First-principles data

1. Fr2AsCl5 (space group I4mm): r2SCAN+SOC calculated band gap 3.48 eV
2. AuCu4Ag (space group No. 216): PET-OMat-S (machine-learned potential) (remark: without LO-TO splitting) highest zone-center phonon frequency 322 cm⁻¹